DFT results

revTPSS gives LiAgSe (P4/nmm) (-1% biaxial strain in the (001) plane) an elastic strain energy of 1.696 meV atom⁻¹ and a direction-averaged in-plane stress σ$_{ip}$ (positive for tension) of -0.880 GPa. PET-OMAD-S (machine-learned potential) predicts that Hf2SnSiO8 (I-4m2) (-2.4% uniaxial strain along [110]) has an elastic strain energy of 2.605 meV atom⁻¹ and a uniaxial stress σ (positive in tension) of -2.874 GPa. GFN1-xTB (tight binding) predicts that Ti$_{8}$C$_{5}$ (R$\bar{3}$m) (biaxially strained by -0.75% in the (0001) plane) has an elastic strain energy of 1.336 meV atom⁻¹ and a direction-averaged in-plane stress σ$_{ip}$ (positive for tension) of -2.755 GPa. PBE+D3(BJ) gives beta-triniobium octabromide (biaxially strained by +2% in the (0001) plane) an elastic strain energy of 6.964 meV atom⁻¹ and a direction-averaged in-plane stress σ$_{ip}$ (positive for tension) of 2.240 GPa. LDA gives beta-silicon carbide (+4.5% shear, axes [001] and [110]) an elastic strain energy of 16.15 meV atom⁻¹ and a shearing stress of 11.34 GPa. PBEsol predicts that a sheet of BiSb3Te6 (+1% biaxial strain in its plane) has an elastic strain energy of 1.332 meV atom⁻¹ and a mean in-plane stress (σ$_{xx}$ + σ$_{yy}$)/2 (negative in compression) of 0.704 N/m. PBEsol gives CsRbZrF$_{6}$ (P$\bar{3}$m1) (uniaxial strain ε = +1.5% along [1$\bar{1}$00]) an elastic strain energy of 0.218 meV atom⁻¹ and a uniaxial stress σ (positive in tension) of 0.443 GPa. MACE-MPA-0 (machine-learned potential) predicts that CoNi$_{3}$Cu$_{2}$Sn$_{2}$ (Pm) ((010) plane strained biaxially by +2.4%, remaining dimensions unchanged) has an elastic strain energy of 14.07 meV atom⁻¹ and a direction-averaged in-plane stress σ$_{ip}$ (positive for tension) of 6.549 GPa. PBE predicts that TiSiO4 (Cmmm) (+1.6% uniaxial strain along [100]) has an elastic strain energy of 2.704 meV atom⁻¹ and a uniaxial stress σ (positive in tension) of 6.091 GPa. PET-MAD-S 1.6 (machine-learned potential) predicts that Ba$_{2}$PbGeF$_{12}$ (C2/m) (uniaxial strain ε = -3% along [010]) has an elastic strain energy of 2.572 meV atom⁻¹ and a uniaxial stress σ (positive in tension) of -1.819 GPa. r2SCAN predicts that ordered Si$_{0.5}$Ge$_{0.25}$Sn$_{0.25}$ (P$\bar{4}$m2) (uniaxial strain ε = -3% along [001]) has an elastic strain energy of 6.604 meV atom⁻¹ and a uniaxial stress σ (positive in tension) of -2.827 GPa. Stillinger-Weber (force field) gives Zn4Se2STe (Pm) (+1.5% biaxial strain in the (010) plane) an elastic strain energy of 4.378 meV atom⁻¹ and a direction-averaged in-plane stress σ$_{ip}$ (positive for tension) of 1.954 GPa.